Calculated properties

| crystal | system | method | remark | result |
|---|---|---|---|---|
| InGaZnO₄ (amorphous, quench rate = 3 K/ps) | O atom (neighbours Zn at 1.94 Å (which has 4 O), In at 2.07 Å (6 O), In at 2.10 Å (6 O)), defect-free, melt-quenched sample 3, broadened by 1 eV, energy scale aligned to the experimental peak of ZnO | r²SCAN with a full core hole | not checked against measurements; a learned potential made the glass | peak cross-section of the O K-edge absorption (1st of 4 peaks) 0.90 Mb; peak cross-section of the O K-edge absorption (2nd of 4 peaks) 0.88 Mb; peak cross-section of the O K-edge absorption (3rd of 4 peaks) 0.64 Mb; peak cross-section of the O K-edge absorption (4th of 4 peaks) 0.36 Mb |
| amorphous phase of In-Ga-Zn-O with 1:2:1 cation stoichiometry | O atom (neighbours Ga at 1.80 Å (which has 4 O), Ga at 1.87 Å (4 O), Ga at 1.91 Å (5 O)), defect-free, melt-quenched sample 1, broadened by 1 eV, energy scale aligned to the experimental peak of ZnO | r²SCAN with half a core hole | not checked against measurements; a learned potential made the glass | peak cross-section of the O K-edge absorption (1st of 2 peaks) 1.33 Mb; peak cross-section of the O K-edge absorption (2nd of 2 peaks) 0.85 Mb |
| amorphous phase of In-Ga-Zn-O with 2:1:2 cation stoichiometry | O atom (of a hydroxyl; neighbours Zn at 2.03 Å (which has 5 O), Zn at 2.10 Å (4 O), In at 2.23 Å (5 O); H at 0.976 Å; 0.98 Å from the defect) at interstitial H (charge +1; as a hydroxyl; nearest metals Zn at 2.5 Å, Zn at 2.6 Å, In at 2.8 Å, Zn at 2.9 Å and Zn at 3.0 Å), 1 eV broadening, energies calibrated against the measured ZnO peak | LAK with a full core hole on r²SCAN geometries | not checked against measurements; a learned potential made the glass | peak cross-section of the O K-edge absorption (1st of 4 peaks) 1.30 Mb; peak cross-section of the O K-edge absorption (2nd of 4 peaks) 1.32 Mb; peak cross-section of the O K-edge absorption (3rd of 4 peaks) 1.06 Mb; peak cross-section of the O K-edge absorption (4th of 4 peaks) 0.36 Mb |
| a-In-Ga-O (cation ratio In:Ga = 3:1) | O atom (neighbours Ga at 1.87 Å (which has 5 O), Ga at 1.88 Å (5 O), In at 2.35 Å (6 O)), defect-free, melt-quenched sample 1, broadened by 1 eV, energy scale aligned to the experimental peak of ZnO | r²SCAN with a full core hole | not checked against measurements; a learned potential made the glass | peak cross-section of the O K-edge absorption (1st of 4 peaks) 1.05 Mb; peak cross-section of the O K-edge absorption (2nd of 4 peaks) 0.74 Mb; peak cross-section of the O K-edge absorption (3rd of 4 peaks) 0.62 Mb; peak cross-section of the O K-edge absorption (4th of 4 peaks) 0.55 Mb |
| amorphous phase of In-Ga-Zn-O with 2:1:1 cation stoichiometry | O atom (of a hydroxyl; neighbours Zn at 1.98 Å (which has 5 O), In at 2.06 Å (5 O); H at 0.985 Å; 0.98 Å from the defect) at interstitial H (charge +1; as a hydroxyl; nearest metals Zn at 2.5 Å, In at 2.5 Å, In at 2.6 Å, Ga at 2.7 Å and In at 3.1 Å), 1 eV broadening, energies calibrated against the measured ZnO peak | r²SCAN with a full core hole | not checked against measurements; a learned potential made the glass | peak cross-section of the O K-edge absorption (1st of 2 peaks) 1.23 Mb; peak cross-section of the O K-edge absorption (2nd of 2 peaks) 0.77 Mb |
| amorphous phase of In-Ga-Zn-O with 3:1:1 cation stoichiometry | O atom (neighbours Zn at 1.98 Å (which has 5 O), Zn at 2.05 Å (5 O), In at 2.08 Å (5 O), In at 2.46 Å (6 O)), defect-free, melt-quenched sample 1, broadened by 1 eV, energy scale aligned to the experimental peak of ZnO | LAK with a full core hole on r²SCAN geometries | not checked against measurements; a learned potential made the glass | peak cross-section of the O K-edge absorption (1st of 3 peaks) 1.03 Mb; peak cross-section of the O K-edge absorption (2nd of 3 peaks) 0.56 Mb; peak cross-section of the O K-edge absorption (3rd of 3 peaks) 0.41 Mb |
| amorphous In-Zn oxide (In:Zn = 1:3) | O atom (neighbours Zn at 1.87 Å (which has 3 O), Zn at 2.06 Å (5 O), In at 2.09 Å (5 O), Zn at 2.13 Å (5 O); 2.45 Å from the defect) at an O vacancy (charge +2; the missing O was bonded to 1 In and 3 Zn; nearest metals Zn at 2.0 Å, Zn at 2.3 Å, In at 2.6 Å, Zn at 2.7 Å and Zn at 3.3 Å), 1 eV broadening, energy scale calibrated to ZnO's measured peak | r²SCAN with half a core hole | not checked against measurements; a learned potential made the glass | peak cross-section of the O K-edge absorption (1st of 3 peaks) 1.04 Mb; peak cross-section of the O K-edge absorption (2nd of 3 peaks) 0.78 Mb; peak cross-section of the O K-edge absorption (3rd of 3 peaks) 0.51 Mb |
| amorphous phase of In-Ga-Zn-O with 4:1:1 cation stoichiometry | O atom (neighbours Ga at 1.90 Å (which has 6 O), Zn at 1.96 Å (5 O), In at 2.02 Å (5 O); 3.18 Å from the defect) at an O vacancy (charge +2; the missing O was bonded to 3 In and 1 Zn; nearest metals In at 2.4 Å, In at 2.6 Å, Zn at 2.6 Å, In at 2.7 Å and In at 3.3 Å), 1 eV broadening, energies calibrated against the measured ZnO peak | r²SCAN with a full core hole | not checked against measurements; a learned potential made the glass | peak cross-section of the O K-edge absorption (1st of 3 peaks) 0.34 Mb; peak cross-section of the O K-edge absorption (2nd of 3 peaks) 1.09 Mb; peak cross-section of the O K-edge absorption (3rd of 3 peaks) 0.72 Mb |